Simulation summary

Nb on In's site in bixbyite In2O3 (space group Ia-3) (C2-symmetric In site, charge +2, no free-carrier scattering, 1e20 defects/cm³) was studied in r2SCAN + T-matrix and Boltzmann transport (remark: this method missed its lab check on dopants that give free carriers; the defect's scattering is probably a little low), where its lattice thermal conductivity at 300 K (with only the defect's force-constant change) equals 12.3 W/(m K).
H on O's site in wurtzite ZnO (space group P63mc) (charge +1, no free-carrier scattering, 1e20 defects/cm³, averaged over directions) was studied in r2SCAN + T-matrix and Boltzmann transport (remark: this method missed its lab check on dopants that give free carriers; rough, as an atom is too loosely held to be harmonic), where its lattice thermal conductivity at 300 K (with only the defect's mass change) equals 47.7 W/(m K).
Mn on C's site in 4H-SiC (space group P63mc) (4H polytype, quasi-cubic (k) C site, charge +2, 3 unpaired electrons, Mn relaxed off the site, like an interstitial beside a vacancy, no free-carrier scattering, 1e20 defects/cm³) was studied in HSE06 (partly with r2SCAN force constants) + T-matrix and Boltzmann transport (remark: the same calculation in r2SCAN missed its lab check on dopants that give free carriers; the defect's scattering is probably a little low; leaves out scattering by the defect's spin or reorientation; from a small supercell, whose images affect the defect strongly), where its lattice thermal conductivity at 300 K (perpendicular to c) equals 155 W/(m K) and its lattice thermal conductivity at 300 K (along c) equals 143 W/(m K).
P_Ga in zinc-blende gallium monoarsenide (space group F-43m, cubic) (q = +2, defect density 1×10²⁰ cm⁻³, without phonon-carrier scattering) was studied in r2SCAN + T-matrix and Boltzmann transport (remark: this method missed its lab check on dopants that give free carriers; the defect's scattering is probably a little low), where its lattice thermal conductivity at 300 K (free paths limited by boundaries to 20 nm) equals 5.79 W/(m K), its lattice thermal conductivity at 300 K (free paths limited by boundaries to 100 nm) equals 12.1 W/(m K) and its lattice thermal conductivity at 300 K (free paths limited by boundaries to 1000 nm) equals 22.7 W/(m K).
A vanadium dopant on an Al site in wurtzite aluminium nitride (space group P6_3mc, hexagonal) (+2 charge state, 1 × 10²⁰ defects per cm³, excluding scattering by free carriers, isotropic average) was studied in r2SCAN + T-matrix and Boltzmann transport (remark: this method missed its lab check on dopants that give free carriers), where its lattice thermal conductivity at 300 K (with only the defect's mass change) equals 246 W/(m K).
Zr_Si in β-trisilicon tetranitride (neutral charge state, isotropic average) was studied in r2SCAN + T-matrix and Boltzmann transport (remark: this method missed its lab check; may not be converged in the phonon mesh; rough, as it's largely extrapolated to long waves; this method makes the pure crystal's conductivity far too high), where its lattice thermal conductivity at 300 K (1e21 defects/cm³) equals 23.8 W/(m K).
Al_i in c-boron nitride (q = +3, defect density 1×10²⁰ cm⁻³, without phonon-carrier scattering) was studied in HSE06 (partly with r2SCAN force constants) + T-matrix and Boltzmann transport (remark: the same calculation in r2SCAN missed its lab check on dopants that give free carriers; the defect's scattering is probably a little low), where its lattice thermal conductivity at 300 K (with only the defect's force-constant change, as if it had no mass) equals 374 W/(m K).
Within PBEsol (partly with r2SCAN force constants) + T-matrix and Boltzmann transport, N_O in alpha-beryllium monoxide (-1 charge state, 1 × 10²⁰ defects per cm³, excluding scattering by free carriers, isotropic average) (remark: the same calculation in r2SCAN missed its lab check on dopants that give free carriers; the defect's scattering is probably a little low; the change in the bonds probably reaches beyond the atoms calculated) is found to have a lattice thermal conductivity at 300 K (with only the defect's force-constant change) of 317 W/(m K).
Zn on Ge's site in diamond-cubic Ge (space group Fd-3m) (charge -2, no free-carrier scattering, 1e20 defects/cm³) was studied in HSE06 (partly with r2SCAN force constants) + T-matrix and Boltzmann transport (remark: the same calculation in r2SCAN missed its lab check on dopants that give free carriers), where its lattice thermal conductivity at 300 K (with only the defect's mass change) equals 66.2 W/(m K) and its lattice thermal conductivity at 300 K (with only the defect's force-constant change) equals 48.7 W/(m K).
H_i in corundum-type gallium sesquioxide (+1 charge state, 1 × 10²⁰ defects per cm³, excluding scattering by free carriers, isotropic average) was studied in PBEsol (partly with r2SCAN force constants) + T-matrix and Boltzmann transport (remark: the same calculation in r2SCAN missed its lab check on dopants that give free carriers; the defect's scattering is probably a little low), where its lattice thermal conductivity at 300 K (with only the defect's force-constant change, as if it had no mass) equals 14.4 W/(m K).
H on C's site in C (space group Fd-3m) (charge -1, 2 unpaired electrons, H relaxed off the site, no free-carrier scattering, 1e20 defects/cm³) was studied in r2SCAN + T-matrix and Boltzmann transport (remark: this method missed its lab check on dopants that give free carriers; leaves out scattering by the defect's spin or reorientation), where its lattice thermal conductivity at 300 K (with only the defect's mass change) equals 1660 W/(m K) and its lattice thermal conductivity at 300 K (with only the defect's force-constant change) equals 694 W/(m K).
Within r2SCAN + T-matrix and Boltzmann transport, Te on As's site in zinc-blende InAs (space group F-43m) (charge +1, no free-carrier scattering, 1e20 defects/cm³) (remark: this method missed its lab check on dopants that give free carriers; the host's gap nearly or wholly closes in this functional) is found to have a lattice thermal conductivity at 300 K (with only the defect's mass change) of 21.3 W/(m K).
Within r2SCAN + T-matrix and Boltzmann transport, Cu_i in zinc-blende Ge0.5Si0.5 (modeled as ordered, charge state q = +1, no phonon scattering by electrons or holes) (remark: this method missed its lab check on dopants that give free carriers; the real, disordered material conducts heat much less well; rough, as an atom is too loosely held to be harmonic) is found to have a lattice thermal conductivity at 300 K (1e17 defects/cm³) of 125 W/(m K), a lattice thermal conductivity at 300 K (1e18 defects/cm³) of 115 W/(m K), a lattice thermal conductivity at 300 K (1e19 defects/cm³) of 89.2 W/(m K), a lattice thermal conductivity at 300 K (1e20 defects/cm³) of 48.3 W/(m K) and a lattice thermal conductivity at 300 K (1e21 defects/cm³) of 18.8 W/(m K).
Re_Al in alpha-aluminum(III) oxide (space group R-3c, rhombohedral) (charge state +1, 3 unpaired electrons, free-carrier scattering neglected, directionally averaged) was studied in r2SCAN + T-matrix and Boltzmann transport (remark: this method missed its lab check on dopants that give free carriers; the defect's scattering is probably a little low; leaves out scattering by the defect's spin or reorientation; may not be converged in the phonon mesh), where its lattice thermal conductivity at 300 K (1e17 defects/cm³) equals 39.5 W/(m K), its lattice thermal conductivity at 300 K (1e18 defects/cm³) equals 39.1 W/(m K), its lattice thermal conductivity at 300 K (1e19 defects/cm³) equals 36.4 W/(m K), its lattice thermal conductivity at 300 K (1e20 defects/cm³) equals 25.8 W/(m K) and its lattice thermal conductivity at 300 K (1e21 defects/cm³) equals 10.9 W/(m K).
Within HSE06 (partly with r2SCAN force constants) + T-matrix and Boltzmann transport, C_Hf in baddeleyite-type hafnium(IV) oxide (charge state -4, off-site C (interstitial–vacancy-like), free-carrier scattering neglected, defect concentration 1×10²⁰ cm⁻³, directionally averaged) (remark: the same calculation in r2SCAN missed its lab check on dopants that give free carriers; the defect's scattering is probably a little low; the host's anharmonic force constants fit less well than usual) is found to have a lattice thermal conductivity at 300 K (free paths limited by boundaries to 20 nm) of 4.02 W/(m K), a lattice thermal conductivity at 300 K (free paths limited by boundaries to 100 nm) of 5.56 W/(m K) and a lattice thermal conductivity at 300 K (free paths limited by boundaries to 1000 nm) of 7.47 W/(m K).
Within HSE06 (partly with r2SCAN force constants) + T-matrix and Boltzmann transport, Ca_Ga in wurtzite gallium mononitride (space group P6_3mc, hexagonal) (-1 charge state, 1 × 10²⁰ defects per cm³, excluding scattering by free carriers, isotropic average) (remark: the same calculation in r2SCAN missed its lab check on dopants that give free carriers) is found to have a lattice thermal conductivity at 300 K (with only the defect's mass change) of 194 W/(m K).
Li_Zn in IGZO (space group R3m, rhombohedral) (ordered cell, q = -1, no phonon-electron scattering, n_def = 1e20 cm⁻³, isotropic average) was studied in HSE06 (partly with r2SCAN force constants) + T-matrix and Boltzmann transport (remark: the same calculation in r2SCAN missed its lab check on dopants that give free carriers; the defect's scattering is probably a little low; the real, disordered material conducts heat much less well), where its lattice thermal conductivity at 300 K (free paths limited by boundaries to 20 nm) equals 5.32 W/(m K), its lattice thermal conductivity at 300 K (free paths limited by boundaries to 100 nm) equals 9.35 W/(m K) and its lattice thermal conductivity at 300 K (free paths limited by boundaries to 1000 nm) equals 16.0 W/(m K).
Interstitial Mg in zinc-blende BP (space group F-43m) (charge +2, no free-carrier scattering) was studied in r2SCAN + T-matrix and Boltzmann transport (remark: this method missed its lab check on dopants that give free carriers), where its lattice thermal conductivity at 300 K (1e17 defects/cm³) equals 472 W/(m K), its lattice thermal conductivity at 300 K (1e18 defects/cm³) equals 465 W/(m K), its lattice thermal conductivity at 300 K (1e19 defects/cm³) equals 410 W/(m K), its lattice thermal conductivity at 300 K (1e20 defects/cm³) equals 241 W/(m K) and its lattice thermal conductivity at 300 K (1e21 defects/cm³) equals 95.0 W/(m K).
Within PBEsol (partly with r2SCAN force constants) + T-matrix and Boltzmann transport, Al_Ga in zinc-blende gallium(III) antimonide (space group F-43m, cubic) (neutral charge state, defect density 1×10²⁰ cm⁻³) (remark: the same calculation in r2SCAN missed its lab check; the host's gap nearly or wholly closes in this functional) is found to have a lattice thermal conductivity at 300 K (with only the defect's mass change) of 27.3 W/(m K) and a lattice thermal conductivity at 300 K (with only the defect's force-constant change) of 29.4 W/(m K).
As_Mg in magnesium monoxide (space group Fm-3m, cubic) (q = +3, defect density 1×10²⁰ cm⁻³, without phonon-carrier scattering) was studied in PBEsol (partly with r2SCAN force constants) + T-matrix and Boltzmann transport (remark: the same calculation in r2SCAN missed its lab check on dopants that give free carriers), where its lattice thermal conductivity at 300 K (with only the defect's mass change) equals 45.5 W/(m K).
Interstitial Ta in cubic BAs (space group F-43m) (charge +1, no free-carrier scattering) was studied in r2SCAN + T-matrix and Boltzmann transport (remark: this method missed its lab check on dopants that give free carriers), where its lattice thermal conductivity at 300 K (1e17 defects/cm³) equals 1370 W/(m K), its lattice thermal conductivity at 300 K (1e18 defects/cm³) equals 941 W/(m K), its lattice thermal conductivity at 300 K (1e19 defects/cm³) equals 279 W/(m K) and its lattice thermal conductivity at 300 K (1e20 defects/cm³) equals 65.5 W/(m K).
Within PBEsol (partly with r2SCAN force constants) + T-matrix and Boltzmann transport, H_P in cubic gallium monophosphide (q = +2, H relaxed off-site, no electron–phonon scattering, defect density 1e20 cm⁻³) (remark: the same calculation in r2SCAN missed its lab check on dopants that give free carriers; the defect's scattering is probably a little low; rough, as an atom is too loosely held to be harmonic) is found to have a lattice thermal conductivity at 300 K (with only the defect's force-constant change) of 20.4 W/(m K).